First-principles data

Within LAK on r²SCAN geometries, an In atom (with a share of the trapped electrons; neighbours O at 2.18, 2.18, 2.22, 2.28 and 2.46 Å; nearest metal Zn at 2.89 Å; 3.85 Å from the defect) at interstitial H (charge -1; as a hydroxyl; nearest metals Ga at 2.3 Å, Zn at 2.4 Å, Zn at 2.7 Å, Ga at 2.8 Å and In at 2.9 Å) in low-density a-InGaZnO₄ (ρ = 5.53 g/cm³) (remark: such values missed their lab check, which had only other elements; a learned potential made the glass; metals trap two of the electrons, and in HSE06 such forms are almost never as stable as charge +1) is found to have a ¹¹⁵In quadrupolar coupling constant C_Q of 205 MHz and a quadrupole asymmetry parameter η of 0.25. Within HSE06 on r²SCAN geometries, an In atom (bonded to 6 O at 2.10 to 2.44 Å) in non-crystalline In-Ga oxide of metal composition In:Ga = 3:1 (defect-free, melt-quenched sample 4) (remark: such values missed their lab check, which had only other elements; a learned potential made the glass) is found to have a ¹¹⁵In quadrupolar coupling constant C_Q of -130 MHz. An In atom (bonded to 6 O; 3.84 Å from the defect) at an O vacancy holding two H (charge +2; as one H on metal and a hydroxyl; the missing O was bonded to 2 In and 2 Zn; nearest metals Zn at 1.9 Å, In at 2.2 Å, In at 2.2 Å, Zn at 2.6 Å and Zn at 3.5 Å) in a-InGaZnO (In:Ga:Zn = 2:1:1) was studied in r2SCAN (remark: such values missed their lab check, which had only other elements; a learned potential made the glass), where its ¹¹⁵In quadrupolar coupling constant C_Q equals -108 MHz and its quadrupole asymmetry parameter η equals 0.78. An In atom (bonded to 6 O at 2.08 to 2.33 Å) (the higher in coupling of 2 such) in amorphous In-Ga-Zn oxide (In:Ga:Zn = 5:1:6) (defect-free, quenched sample 3) was studied in LAK on r²SCAN geometries (remark: such values missed their lab check, which had only other elements; a learned potential made the glass), where its ¹¹⁵In quadrupolar coupling constant C_Q equals 177 MHz. An In atom (bonded to 6 O; 2.91 Å from the defect) at interstitial H (charge +1; as a hydroxyl; nearest metals In at 2.5 Å, Ga at 2.6 Å, In at 2.7 Å, In at 2.7 Å and In at 2.8 Å) in a-InGaZnO (In:Ga:Zn = 3:1:1) was studied in r2SCAN (remark: such values missed their lab check, which had only other elements; a learned potential made the glass), where its ¹¹⁵In quadrupolar coupling constant C_Q equals -270 MHz and its quadrupole asymmetry parameter η equals 0.50. An In atom (bonded to 7 O; 3.97 Å from the defect) at an O vacancy holding one H (charge +1; as H on metal; the missing O was bonded to 3 In; nearest metals In at 1.6 Å, In at 2.2 Å, In at 2.4 Å, In at 3.1 Å and In at 3.8 Å) in a-In₂O₃ was studied in LAK on r²SCAN geometries (remark: such values missed their lab check, which had only other elements; a learned potential made the glass; includes a lasting rearrangement of the glass), where its ¹¹⁵In quadrupolar coupling constant C_Q equals 222 MHz. Within HSE06 on r²SCAN geometries, an In atom (bonded to 5 O at 2.05 to 2.57 Å) in non-crystalline In-Zn oxide of metal composition In:Zn = 1:1 (defect-free, melt-quenched sample 2) (remark: such values missed their lab check, which had only other elements; a learned potential made the glass) is found to have a ¹¹⁵In quadrupolar coupling constant C_Q of 246 MHz. An In atom (bonded to 6 O at 2.13 to 2.26 Å) in a-InGaZnO (In:Ga:Zn = 10:1:1) (defect-free, melt-quenched sample 1) was studied in r²SCAN with semicore states (remark: such values missed their lab check, which had only other elements; a learned potential made the glass), where its ¹¹⁵In quadrupolar coupling constant C_Q equals 157 MHz.